Calculated properties

Ba1 F4 Fe1 (Cmc2_1)
functional: r2SCAN+rVV10
mass density: 5.04 g/cm3
cohesive energy per atom: 5.10 eV/atom
measured: density 4.74 g/cm³

Lu(SeO3)F (P21/m)
functional: r2SCAN meta-GGA
formation energy per atom: -2.54 eV/atom